Calculated properties

wurtzite aluminium nitride (P63mc, hexagonal), silicon–yttrium defect pair (Si_Al–Y_Al), charge -1, atom: N with 1 Si at 1.80 Å, 2 Al at 1.84 to 1.85 Å and 1 Y at 2.25 Å, 1.8 Å from the defect
functional: r2SCAN meta-GGA
ground-state partial charge on nitrogen from Bader analysis: -2.28 e
change in N Bader charge relative to the perfect crystal: 0.12 e

hydroxylated hexagonal La2O3(0001) (10.0 OH/nm²), N atom (in C4H13N2OZr; bonded to 2 C and Zr; accepting an H bond from O; one of 2 alike) of the adsorbed product of the step O-Zr(NMe2)3* + H2O → O-Zr(NMe2)2(OH)* + HNMe2 (earlier: Zr(NMe2)4 binds at O-H and loses NMe2 as HNMe2), at a coverage of 0.83/nm²
functional: r²SCAN on r²SCAN+rVV10 geometries
remark: one of several forms of this termination; the surface is metastable, as it has a lower form; the product may have lower forms; a little less sure, as it converged slowly
Bader charge of N with the core hole (hole charge included): -1.22 e
Bader electron gain ΔN of the adsorbate in response to core ionization (overestimates the transferred charge): 0.17

zinc-blende ZnS(110) at 1 ML H2S (one per top Zn), a third of it split into SH and H, N atom (in C6H7N; bonded to 2 H and C, and to Zn of the surface; donating an H bond to S) of reacted aniline (bonded to the surface, from which H2S came loose), at a coverage of 0.82/nm²
functional: r²SCAN on r²SCAN+rVV10 geometries
remark: the surface is metastable, as it has a lower form; other products may be lower
Bader effective charge of nitrogen in the ground state: -1.29 e
Bader charge of N with the core hole (hole charge included): -1.31 e
Bader electron gain ΔN of the adsorbate in response to core ionization (overestimates the transferred charge): 0.24

bare NiSi(010), in the setting Pnma, whose b is the shortest axis, N atom (bonded to 2 C and Ta; N-C 1.45 to 1.46 Å, N-Ta 2.05 Å) of intact adsorbed Ta(NMe2)5, coverage 0.44 per nm²
functional: r²SCAN on r²SCAN+rVV10 geometries
remark: the thin slab distorts; the surface is metastable, as it has a lower form; at best metastable, as a reacted form is lower
Bader effective charge of nitrogen in the ground state: -1.23 e

pristine Ru(0001), N atom (bonded to 2 C and Si; one of 2 alike) of intact adsorbed SiH2(NEt2)2, at a coverage of 0.63/nm²
functional: r²SCAN on r²SCAN+rVV10 geometries
remark: at best metastable, as a reacted form is lower
Bader effective charge of nitrogen in the ground state: -1.56 e
Bader charge of N with the core hole (hole charge included): -1.35 e
Bader electron gain ΔN of the adsorbate in response to core ionization (overestimates the transferred charge): 0.41
max–min spread in initial-state N 1s chemical shifts among like atoms: 0.27 eV

structurally distorted (100)-oriented cubic TaN with a bare surface, surface N atom (bonded to 5 Ta, and to Co of the adsorbate; 0.5 Å below the adsorbate-free surface's top heavy atom) beside intact adsorbed CoCp2, at a coverage of 0.65/nm²
functional: r²SCAN on r²SCAN+rVV10 geometries
remark: the thin slab distorts; the surface is metastable, as it has a lower form; partly dissociated, with a bond stretched by over 18%
Bader effective charge of nitrogen in the ground state: -1.68 e
Bader charge of N with the core hole (hole charge included): -1.41 e

wurtzite gallium mononitride, cadmium–gallium defect pair (Cd_Ga–Ga_i), charge +2, atom: N with 3 Ga at 1.88 to 1.96 Å and 1 Cd at 2.05 Å, 2.1 Å from the defect
functional: r2SCAN meta-GGA
ground-state partial charge on nitrogen from Bader analysis: -1.56 e
change in N Bader charge relative to the perfect crystal: 0.05 e

pristine Pd(111), N atom (bonded to 2 H and C) of intact adsorbed aniline, at a coverage of 0.95/nm²
functional: r²SCAN on r²SCAN+rVV10 geometries
Bader effective charge of nitrogen in the ground state: -1.29 e
Bader charge of N with the core hole (hole charge included): -1.31 e
Bader electron gain ΔN of the adsorbate in response to core ionization (overestimates the transferred charge): 0.65

adsorbate-free (100) surface of Si0.5Ge0.5 with p(2×2)-ordered tilted dimers, N atom (in N2, which has no bond to the surface; bonded to N; one of 2 alike) of reacted N2O (split into N2 (with no bond to the surface) and O (on Si)), at a coverage of 0.82/nm²
functional: r²SCAN on r²SCAN+rVV10 geometries
remark: one random arrangement of the alloy; other products may be lower
Bader effective charge of nitrogen in the ground state: -0.05 e

bare Ni(111), N atom (in H3N2; bonded to 2 H and N, and to Ni of the surface) of the adsorbed product of the step N2H4 → NHNH2* + H* (N2H4 dissociates at a bond to H), coverage 1.20 per nm²
functional: r²SCAN on r²SCAN+rVV10 geometries
remark: the product may have lower forms
Bader effective charge of nitrogen in the ground state: -0.82 e
Bader charge of N with the core hole (hole charge included): -0.97 e
Bader electron gain ΔN of the adsorbate in response to core ionization (overestimates the transferred charge): 0.59

TiN(111), with a full layer of NH in the places of the next N, N atom (in C7H13N2Ti; bonded to 2 C and Ti; accepting an H bond from N) of the adsorbed product of the step N-Ti(C5H5)(NMe2)2* + NH3 → N-Ti(C5H5)(NH2)(NMe2)* + HNMe2 (earlier: TiCp(NMe2)3 binds at N-H and loses NMe2 as HNMe2), coverage 1.08 per nm²
functional: r²SCAN on r²SCAN+rVV10 geometries
remark: an idealized termination; the product may have lower forms; the hole is probably overscreened in this small cell
Bader charge of N with the core hole (hole charge included): -1.18 e
Bader electron gain ΔN of the adsorbate in response to core ionization (overestimates the transferred charge): 0.60

bare C54-TiSi2(001), N atom (bonded to H, C and Si, and to Si of the surface) of intact adsorbed SiH2(NHtBu)2, coverage 0.64 per nm²
functional: r²SCAN on r²SCAN+rVV10 geometries
remark: the thin slab distorts; the surface is metastable, as it has a lower form; at best metastable, as a reacted form is lower
Bader effective charge of nitrogen in the ground state: -1.60 e
Bader charge of N with the core hole (hole charge included): -1.42 e
Bader electron gain ΔN of the adsorbate in response to core ionization (overestimates the transferred charge): 0.53

boron nitride (F-43m, cubic), vacancy–hydrogen defect pair (Va_N–H_i), charge +2, atom: N with 4 B at 1.48 to 1.62 Å, 2.5 Å from the defect
functional: r2SCAN meta-GGA
remark: the H fills the vacancy
ground-state partial charge on nitrogen from Bader analysis: -2.19 e
change in N Bader charge relative to the perfect crystal: 0.00 e

bare monoclinic ZrO2(-111), N atom (bonded to 2 C and Zr; one of 2 alike) of intact adsorbed Zr(NMe2)4, coverage 0.75 per nm²
functional: r²SCAN on r²SCAN+rVV10 geometries
remark: at best metastable, as a reacted form is lower
Bader effective charge of nitrogen in the ground state: -1.29 e
Bader charge of N with the core hole (hole charge included): -1.21 e
Bader electron gain ΔN of the adsorbate in response to core ionization (overestimates the transferred charge): 0.18
max–min spread in initial-state N 1s chemical shifts among like atoms: 0.23 eV

pristine Cu(111), N atom (bonded to 2 C and Si, and to Cu of the surface) of intact adsorbed SiH2(NMe2)2, at a coverage of 1.14/nm²
functional: r²SCAN on r²SCAN+rVV10 geometries
Bader effective charge of nitrogen in the ground state: -1.45 e
Bader charge of N with the core hole (hole charge included): -1.31 e
Bader electron gain ΔN of the adsorbate in response to core ionization (overestimates the transferred charge): 0.59

pristine Ta(110), N atom (in N2; bonded to N, and to 3 Ta of the surface; one of 2 alike) of reacted N2O (split into N2 (on Ta) and O (on Ta)), at a coverage of 0.81/nm²
functional: r²SCAN on r²SCAN+rVV10 geometries
remark: other products may be lower
Bader effective charge of nitrogen in the ground state: -0.93 e
Bader charge of N with the core hole (hole charge included): -0.91 e
Bader electron gain ΔN of the adsorbate in response to core ionization (overestimates the transferred charge): 0.81
max–min spread in initial-state N 1s chemical shifts among like atoms: 0.08 eV

Ir(111), with a quarter layer of O in fcc hollows (2×2), N atom (in C3H9AlN; bonded to 3 C and Al) of reacted AlH3(NMe3) (split into C3H11AlN (on Ir and O) and H (on Ir)), coverage 0.98 per nm²
functional: r²SCAN on r²SCAN+rVV10 geometries
remark: other products may be lower; the hole is probably overscreened in this small cell
Bader charge of N with the core hole (hole charge included): -1.21 e
Bader electron gain ΔN of the adsorbate in response to core ionization (overestimates the transferred charge): 0.35

bare W(110), N atom (bonded to H, C and N, and to W of the surface) of intact adsorbed benzotriazole, coverage 0.88 per nm²
functional: r²SCAN on r²SCAN+rVV10 geometries
Bader effective charge of nitrogen in the ground state: -0.92 e
Bader charge of N with the core hole (hole charge included): -1.02 e
Bader electron gain ΔN of the adsorbate in response to core ionization (overestimates the transferred charge): 0.77

silanol-terminated SiO2 (α-cristobalite, (101) face) with 4.9 single ≡Si–OH sites per nm², N atom (in C12H31GaN3; bonded to H, 2 C and Ga; donating an H bond to O) of reacted Ga(NEt2)3 (turned into C12H31GaN3 (with H from the slab, on O)), at a coverage of 0.61/nm²
functional: r²SCAN on r²SCAN+rVV10 geometries
remark: other products may be lower
Bader effective charge of nitrogen in the ground state: -1.17 e
Bader charge of N with the core hole (hole charge included): -1.20 e
Bader electron gain ΔN of the adsorbate in response to core ionization (overestimates the transferred charge): 0.09

hydroxylated α-Al2O3(0001) surface with 15.3 bridging OH groups per nm², N atom (in C12H29N3Ta; bonded to 2 C and Ta; one of 2 alike) of the adsorbed product of the step O-H* + Ta(NtBu)(NEt2)3 → O-Ta(NtBu)(NEt2)2* + HNEt2, at a coverage of 0.73/nm²
functional: r²SCAN on r²SCAN+rVV10 geometries
remark: the product may have lower forms
Bader effective charge of nitrogen in the ground state: -1.25 e
Bader charge of N with the core hole (hole charge included): -1.19 e
Bader electron gain ΔN of the adsorbate in response to core ionization (overestimates the transferred charge): 0.17

TiN(001)/a-HfO2/TiN(001) stack, N atom (bonded to 6 Ti at 1.97 to 2.46 Å; 2.1 Å from the defect's centre; 4.0 Å into the electrode from the electrode's other outer plane) at interstitial O (3.2 Å into the electrode from the electrode's outer plane) in a stack
functional: r2SCAN meta-GGA
remark: one small model of the interface; the stack has a lower, rebuilt form
Bader atomic charge Q_B(N) in the electronic ground state: -1.64 e

TiN(001)/a-Al2O3/TiN(001) stack, N atom (bonded to 1 H at 1.04 Å and 3 Ti at 2.14 to 2.16 Å; bonded to the added H; 4.2 Å into the electrode from the electrode's other outer plane) at interstitial H (3.6 Å into the electrode from the electrode's outer plane) in a stack
functional: r2SCAN meta-GGA
remark: one small model of the interface; the stack has a lower, rebuilt form
Bader atomic charge Q_B(N) in the electronic ground state: -1.61 e

bare GaAs(110), N atom (bonded to 2 C and Hf, and to Ga of the surface; one of 2 alike) of intact adsorbed Hf(NMe2)4, coverage 0.74 per nm²
functional: r²SCAN on r²SCAN+rVV10 geometries
Bader effective charge of nitrogen in the ground state: -1.29 e
Bader charge of N with the core hole (hole charge included): -1.22 e
Bader electron gain ΔN of the adsorbate in response to core ionization (overestimates the transferred charge): 0.27

hafnium zirconate (Pc, monoclinic), nitrogen–silicon defect pair (N_O–Si_Hf), polar orthorhombic phase, Hf and Zr in alternate (001) planes, charge +3, on the O site with 2 Hf at 2.04 to 2.13 Å and 1 Zr at 2.17 Å, atom: N with 2 O at 1.46 to 1.47 Å and 1 Si at 1.81 Å, part of the defect
functional: r2SCAN meta-GGA
ground-state partial charge on nitrogen from Bader analysis: -0.39 e

rhombohedral lanthanum aluminium oxide, magnesium–nitrogen defect pair (Mg_Al–N_O), charge +2, atom: N with 2 O at 1.46 to 1.51 Å, 1 Al at 1.84 Å and 2 La at 2.42 to 2.66 Å, part of the defect
functional: r2SCAN meta-GGA
ground-state partial charge on nitrogen from Bader analysis: -0.45 e

orthorhombic Hf0.5Zr0.5O2 between TiN(111) electrodes with 5.6 more O per nm², added N atom (bonded to 3 Ti at 2.08 to 2.26 Å and 2 Hf at 2.09 to 2.25 Å; 1.5 Å outside the electrode's outer plane that the polarization points towards) at N on O's site (1.5 Å outside the electrode's outer plane that the polarization points towards) in a stack
functional: r2SCAN meta-GGA
remark: one small model of the interface; the oxide has a head-to-head domain wall
Bader atomic charge Q_B(N) in the electronic ground state: -1.84 e

pristine Pt(111), N atom (bonded to 2 C and Hf, and to Pt of the surface; one of 3 alike) of intact adsorbed HfCp(NMe2)3, at a coverage of 0.94/nm²
functional: r²SCAN on r²SCAN+rVV10 geometries
Bader effective charge of nitrogen in the ground state: -1.14 e
Bader charge of N with the core hole (hole charge included): -1.15 e
Bader electron gain ΔN of the adsorbate in response to core ionization (overestimates the transferred charge): 0.70

clean β-Si3N4(0001) surface, N atom (bonded to 2 H and N, and to Si of the surface; donating 2 H bonds to N) of intact adsorbed N2H4, at a coverage of 0.67/nm²
functional: r²SCAN on r²SCAN+rVV10 geometries
remark: the surface is metastable, as it has a lower form
Bader effective charge of nitrogen in the ground state: -1.15 e
Bader charge of N with the core hole (hole charge included): -1.14 e
Bader electron gain ΔN of the adsorbate in response to core ionization (overestimates the transferred charge): 0.26